Calculated properties

r²SCAN+rVV10 with HSE06 band edges predicts that cubic RbH(110)/cubic MgAl2O4(110), fit 2 has a valence band offset ΔEv (positive if lower in MgAl2O4) of 2.22 eV and a conduction band offset ΔEc (positive if lower in MgAl2O4) of -1.15 eV.

r²SCAN+rVV10 with HSE06 band edges gives cubic Si(110)/orthorhombic LaFeO3(100) a valence band offset ΔEv (positive if lower in LaFeO3) of 2.31 eV and a conduction band offset ΔEc (positive if lower in LaFeO3) of -0.233 eV.

r²SCAN+rVV10 with HSE06 band edges predicts that rhombohedral MgPSe3(0001)/rhombohedral Al4C3(0001) has a valence band offset ΔEv (positive if lower in Al4C3) of -1.99 eV and a conduction band offset ΔEc (positive if lower in Al4C3) of -1.13 eV.

r²SCAN+rVV10 with HSE06 band edges predicts that tetragonal TbPO4(100)/cubic ScPtSb(110) (remark: 4f levels left out) has a valence band offset ΔEv (positive if lower in ScPtSb) of -4.83 eV and a conduction band offset ΔEc (positive if lower in ScPtSb) of 2.30 eV.

r²SCAN+rVV10 with HSE06 band edges predicts that tetragonal PrSF(001)/cubic CaS(100) (remark: 4f levels left out) has a valence band offset ΔEv (positive if lower in CaS) of 0.00530 eV and a conduction band offset ΔEc (positive if lower in CaS) of -1.31 eV.

r²SCAN+rVV10 with HSE06 band edges predicts that I4/mmm Ba2ZrO4(001) on I-42d CdSnP2(100) has a valence band offset ΔEv (positive if lower in CdSnP2) of -2.73 eV and a conduction band offset ΔEc (positive if lower in CdSnP2) of 0.686 eV.

r²SCAN+rVV10 with HSE06 band edges predicts that cation-ordered rock-salt Li3NbO4(110)/rhombohedral KErS2(10-14), fit 2 (remark: 4f levels left out) has a valence band offset ΔEv (positive if lower in KErS2) of -2.48 eV and a conduction band offset ΔEc (positive if lower in KErS2) of -0.200 eV.

r²SCAN+rVV10 with HSE06 band edges gives cubic AlP(110)/orthorhombic ScAlN2(110) [wurtzite (10-10)] a valence band offset ΔEv (positive if lower in ScAlN2) of 1.18 eV and a conduction band offset ΔEc (positive if lower in ScAlN2) of -0.767 eV.

r²SCAN+rVV10 with HSE06 band edges predicts that Fm-3m Rb2O(100) on P-3m1 SnSe2(0001) has a valence band offset ΔEv (positive if lower in SnSe2) of 0.397 eV and a conduction band offset ΔEc (positive if lower in SnSe2) of 1.88 eV.

r²SCAN+rVV10 with HSE06 band edges gives P-3m1 HfS2(0001) on R-3c Al2O3(0001) a valence band offset ΔEv (positive if lower in Al2O3) of 0.520 eV and a conduction band offset ΔEc (positive if lower in Al2O3) of -5.83 eV.

r²SCAN+rVV10 with HSE06 band edges gives monoclinic Ga2O3(100)/cubic GeTe(100) a valence band offset ΔEv (positive if lower in GeTe) of -3.20 eV and a conduction band offset ΔEc (positive if lower in GeTe) of 0.688 eV.

r²SCAN+rVV10 with HSE06 band edges gives zircon-type ThSiO4(100)/rhombohedral Sb2TeSe2(0001) a valence band offset ΔEv (positive if lower in Sb2TeSe2) of -3.18 eV and a conduction band offset ΔEc (positive if lower in Sb2TeSe2) of 3.12 eV.

r²SCAN+rVV10 with HSE06 band edges gives Amm2 La4O4Se3(100) on Fm-3m LiI(100) a valence band offset ΔEv (positive if lower in LiI) of 0.920 eV and a conduction band offset ΔEc (positive if lower in LiI) of -1.81 eV.

r²SCAN+rVV10 with HSE06 band edges gives 4H SiC(0001)A on R-3m Ba3Nb2O8(0001) a valence band offset ΔEv (positive if lower in Ba3Nb2O8) of 3.20 eV and a conduction band offset ΔEc (positive if lower in Ba3Nb2O8) of 0.156 eV.

r²SCAN+rVV10 with HSE06 band edges gives hexagonal WSe2(0001)/rhombohedral CaSnF6(01-12) a valence band offset ΔEv (positive if lower in CaSnF6) of 5.84 eV and a conduction band offset ΔEc (positive if lower in CaSnF6) of -0.716 eV.

r²SCAN+rVV10 with HSE06 band edges predicts that Pmn21 Ag3AsS4(010) on Fm-3m CaF2(111) has a valence band offset ΔEv (positive if lower in CaF2) of 3.93 eV and a conduction band offset ΔEc (positive if lower in CaF2) of -3.97 eV.